Computed values

Q: What does r²SCAN+rVV10 give for Hf2NbTc3 [P4/mmm]?
A: The E_form is -0.5 eV atom⁻¹.